When HCO on Cp-precovered Ir(211) (1.6 Cp/nm²) (lateral cell area: 1.82 nm²) is calculated with optB88-vdW//rev-vdW-DF2 (remark: the same calculation in rev-vdW-DF2 missed its lab check on clean surfaces), the formation energy (against CH4(g), H2O(g) and H2(g)) is 0.64 eV.